DFT results

Task: estimate the LDA result for a bilayer of MoSSe (S-Mo-Se from the bottom) on MoSSe (Se-Mo-S from the bottom) midway between AbA BcB and AbA CaC stacking (under a vertical pressure of 2 GPa, sites lettered from the bottom, anions in capitals) (remark: not checked against measurements).
Answer: enthalpy relative to AbA BcB stacking 35.41 meV per unit cell and van der Waals gap (distance between facing atomic planes) 2.790 Å

Task: estimate the r2SCAN+rVV10 result for a bilayer of WSSe (S-W-Se from the bottom) on WSSe (Se-W-S from the bottom) in AbA AbA stacking (out-of-plane pressure of 1 GPa, stacking labeled bottom to top, anions in uppercase) (remark: not checked against measurements).
Answer: enthalpy relative to AbA BcB stacking 105.52 meV per unit cell and van der Waals gap (distance between facing atomic planes) 3.562 Å